When monoclinic Rb2TlInO4 in No. 10 is calculated with r2SCAN+D3(BJ)-ATM (remark: doubtful), the hole eff. mass (directional harmonic avg.) is 1.239 m0.